Computed values

- C2 S1 V4 Zn1 [P-6m2]: SevenNet-0 (machine-learned potential) elastic modulus C44 51.33 GPa, Poisson's ratio (Hill) 0.362, isotropic aggregate VP 5.928 km s⁻¹, speed of sound (shear waves, polycrystal) 2.757 km s⁻¹, Debye temperature ΘD from the average sound velocity 408.2 K